Calculated properties

| Formula | System | Method | Remark | Reaction energy per added molecule (from 1.8 to 2.7 per nm²) [eV] | Reaction energy per added molecule (from 2.7 to 3.6 per nm²) [eV] |
|---|---|---|---|---|---|
| amorphous Al2O3 with 7.2 OH per nm² | inhibitor layer of (3-aminopropyl)triethoxysilane (bound by APTES + OH* → SiC9H22NO3* + H2O), 1.11 nm² cell | optB88-vdW//r2SCAN+rVV10 | r2SCAN+rVV10 missed its lab check on layers' densities and losses; another form of the layer is likelier; one patch of a glass that a learned potential made; some protons have moved; the full layer is unfavourable at 200 °C and 100 Pa; the slab has a lower form | -0.60 | 1.19 |